First-principles data

formula	symmetry	method	result
Ta2NiIr	#139	r²SCAN	unscreened plasma energy of free electrons 6.29 eV; lowest plasmon 16.03 eV; plasmonic quality −ε1/ε2 at 633 nm 0.04; sunlight absorbed by an opaque piece 35 %; daylight through a 10 nm film 14 %; width of hyperbolic range 0.00 eV
Sr3Zn2Sn4	#12	r²SCAN	nearest neighbours (Zn–Sn) 2.60 Å; nearest neighbours (Sr–Sn) 3.39 Å; nearest neighbours (Sr–Zn) 3.41 Å
Hf2ZrCo4Si4	#71	r²SCAN	mean Bader charge (Hf) 1.66 e; mean Bader charge (Zr) 1.55 e; mean Bader charge (Co) -0.59 e; mean Bader charge (Si) -0.62 e
C12H9Ag3As2N2O12	P-1	r²SCAN+rVV10	shear modulus 7.6 GPa; Young's modulus 20.9 GPa; Poisson ratio 0.37; density 3.16 g/cm³; hydrostatic bulk modulus 25.3 GPa; universal anisotropy index 4.1
RbCoSbCl6	#149	r²SCAN+U+rVV10	effective density of valence states at 300 K 8.2e+20 per cm³; distance to the next valence band of its spin 0.91 eV; distance to the valence top of the other spin 0.10 eV
La2Rh2Ga	C2/c	r²SCAN	mean interband ε2 from 800 to 2500 nm 39
La2FeCoGe2C	#8	r²SCAN	net moment 0.00 μB/atom
TaAuAl	P4/nmm	r²SCAN	states at Fermi level with spin-orbit coupling 0.43 per eV per atom
Rb3Ac(BO3)2	#164	r²SCAN	hole mass (in the ab plane) 2.1 m_e
Fe2Si	#189	r²SCAN	magnetisation 1.45 T; spin polarisation at Fermi level -70 %
Zr2Zn16In	#160	r²SCAN	absorption of a small sphere in water (400 to 700 nm) 7.7 μm²/μm³; absorption of a small sphere in water (700 to 1350 nm) 4.0 μm²/μm³
Sr2Ir12Si7	#174	r²SCAN	electrons per atom (filled shells, Ir 5d) 8.1; band centre from the Fermi level (filled shells, Ir 5d) -3.29 eV; electrons per atom (filled shells, Si 3p) 2.8; band centre from the Fermi level (filled shells, Si 3p) -4.74 eV
C10H16O5	#4	r²SCAN+rVV10	nearest neighbours (H–O) 0.99 Å; nearest neighbours (C–H) 1.09 Å; nearest neighbours (C–O) 1.21 Å
Au3Bi4	#12	r²SCAN+rVV10	permittivity at 633 nm (ε1) -25; permittivity at 633 nm (ε2) 25
WAlSi	I4mm	r²SCAN	mean Bader basin volume (W) 21.2 Å³; mean Bader basin volume (Al) 5.9 Å³; mean Bader basin volume (Si) 15.7 Å³
Y4CuBi	#11	r²SCAN	mean Bader charge (Y) 1.13 e; mean Bader charge (Cu) -2.51 e; mean Bader charge (Bi) -2.00 e
RbBeInI4	#11	r²SCAN+rVV10	quadrupole coupling size (Be) 0.073 MHz; highest NQR line (Be) 0.040 MHz; field gradient Vzz (In) 3.63 ×10²¹ V/m²; field gradient's asymmetry (In) 0.67; quadrupole coupling size (In) 67.8 MHz; highest NQR line (In) 10.9 MHz
Rb2HgZnF6	#225	r²SCAN	electron density of states mass 0.47 m_e; effective density of conduction states at 300 K 8e+18 per cm³; hole mass 1.1 m_e; hole density of states mass 7.2 m_e; effective density of valence states at 300 K 4.8e+20 per cm³; distance to the next valence band 0.00 eV
Hf2Pd2GaSb	I-42d	r²SCAN	elastic constant (C11) 196 GPa; elastic constant (C12) 108 GPa; elastic constant (C13) 107 GPa; elastic constant (C33) 194 GPa; elastic constant (C44) 73.8 GPa; elastic constant (C66) 73.7 GPa
V4Ru5Ge	P4/mmm	r²SCAN	electrons per atom (filled shells, V 3d) 3.8; band centre from the Fermi level (filled shells, V 3d) -2.71 eV; electrons per atom (filled shells, Ru 4d) 7.4; band centre from the Fermi level (filled shells, Ru 4d) -3.49 eV; electrons per atom (filled shells, Ge 4s) 1.3; band centre from the Fermi level (filled shells, Ge 4s) -10.47 eV
Sc5Ir4Au	#123	r²SCAN	plasma frequency 4.36 eV; rms Fermi velocity 6.86 ×10⁵ m/s; resistivity times mean free path 18.9 ×10⁻¹⁶ Ω m²; lowest plasma frequency 4.17 eV; highest plasma frequency 4.73 eV; resistivity times mean free path along best axis 15.3 ×10⁻¹⁶ Ω m²
Sr2In4Ga3Al	#115	r²SCAN	quadrupole coupling size (Al) 6.47 MHz; highest NQR line (Al) 1.94 MHz
Au4Zn3	#148	r²SCAN	mean Bader basin volume (Au) 19.5 Å³; mean Bader basin volume (Zn) 11.3 Å³
Y4TiIr5	#123	r²SCAN	unscreened plasma energy of free electrons 3.70 eV; least unscreened plasma energy over polarisations 3.09 eV; lowest plasmon 11.76 eV; plasmonic quality −ε1/ε2 at 633 nm 0.28; sunlight absorbed by an opaque piece 39 %; daylight through a 10 nm film 32 %